First-principles data

r²SCAN+rVV10 run on Rb6CdO4 (P63mc) finished: V/N = 21.9 Å^3/atom